Simulation summary

GGA-PBE run on ceria (CeO2) [Fm-3m], +2% uniaxial strain along [110] finished: lowest zone-centre optic mode frequency (negative when imaginary) = 242.6 cm^-1
PET-OMat-S+D3(BJ) (machine-learned potential) run on AgCoO₂ [R-3m] finished: lowest zone-centre optic mode frequency (negative when imaginary) = 88.23 cm^-1
CHGNet 0.3.0 (machine-learned potential) run on GaBAs₂ [R3m], -1% (10-10) biaxial strain finished: lowest zone-centre optic mode frequency (negative when imaginary) = 53.18 cm^-1
GGA-PBE run on YAuO2 [P63/mmc], +1.5% biaxial strain in the (0001) plane finished: lowest zone-centre optic mode frequency (negative when imaginary) = 27.94 cm^-1, average high-frequency dielectric constant = 5.328, directionally averaged long-wavelength refractive index = 2.308, double refraction (n_e − n_o) = -0.072
GGA-PBEsol run on ScCd2InO5 [P63/mmc] finished: lowest zone-centre optic mode frequency (negative when imaginary) = 21.33 cm^-1
MACE-MPA-0 (machine-learned potential) run on Y₃Sc₂AlN₆ [P3m1] finished: lowest zone-centre optic mode frequency (negative when imaginary) = 78.51 cm^-1
GFN1-xTB (tight binding) run on WZ GaAs, +3.6% [0001] uniaxial strain, lateral dimensions fixed finished: lowest zone-centre optic mode frequency (negative when imaginary) = 51.39 cm^-1
GGA-PBEsol run on WTaSi₂ [P-6m2] finished: lowest zone-centre optic mode frequency (negative when imaginary) = 128.6 cm^-1